formula & system & functional & remark & energetically favoured defect charge q throughout the energy gap of 4H-SiC [e] \\
\hline
interstitial C near the interface of nitrided SiO2 on 4H-SiC(11-20) & 5.3 Å into the amorphous SiO2 from interface 2, bonded to 1 O + 1 Si at charge +2, bonded to 1 O + 2 Si at charge -1 & TASK & one site in one model; shallow levels aren't counted; includes a wider rearrangement of the stack & 0.00 \\